Calculated properties

Crystal	Symmetry	Case	Theory	Remark	Isotropic ²⁷Al hyperfine coupling a [MHz]	Axial ²⁷Al hyperfine coupling b (A∥ = a + 2b) [MHz]
wurtzite AlN	P63mc	P on N's site, charge +1, spin 1/2, about C3v symmetry, nucleus: Al with 3 N at 1.85 to 1.88 Å and 1 P at 2.22 Å, 2.22 Å from the atom with the most spin, mean of 3 alike	HSE06	the isotropic part lacks core polarization	-12.3	1.56
α-Al2O3	-	silicon–hydrogen defect pair (Si_Al–H_i), charge -1, spin 1/2, about C3 symmetry, nucleus: Al with 6 O at 1.78 to 1.99 Å, 3.94 Å from the atom with the most spin, mean of 3 alike	DD-PBE0 on HSE06 geometries	the isotropic part lacks core polarization	4.71	0.49